First-principles data

[PET-MAD-S 1.6 (machine-learned potential)] MgCdTe2 (P-4m2), +3% biaxial strain in the (001) plane: energy difference ΔE with respect to the unstrained lattice = 5.818 meV per atom, mean in-plane stress (negative in compression) = 0.954 GPa